Task: estimate the HSE06 result for Ba2SrRuO5 (space group Immm).
Answer: largest spin moment on one atom 0.271 μB

Task: estimate the r²SCAN+D3(BJ)-ATM result for Va_As⁰ (site 3 of 4) in In2PAs (space group P3m1, No. 156) (48-atom supercell).
Answer: largest spin moment on one atom 0.091 μB

Task: estimate the LDA result for ZnCrAlS4 (space group Imma).
Answer: largest spin moment on one atom 2.818 μB

Q: What does r2SCAN give for a (100)-oriented film of Fe2O3 (roughly 10 Å in thickness, outermost Fe sites occupied by V)?
A: The largest spin moment on one atom is 3.801 μB.

Task: estimate the LDA+U result for MnC6N6H8O2 (space group C2/m, No. 12).
Answer: largest spin moment on one atom 4.575 μB

Q: What does HSE12 give for a sheet of CoBr2 (space group P-3m1) (4 layers)?
A: The largest spin moment on one atom is 2.686 μB.

Task: estimate the LDA result for NiCsBr3(11-20) (space group P6_3/mmc, No. 194) (11.1 Å thick film).
Answer: largest spin moment on one atom 1.339 μB

Task: estimate the HSE06 result for CrK2FrO4 (space group I-42m, No. 121).
Answer: largest spin moment on one atom 0.839 μB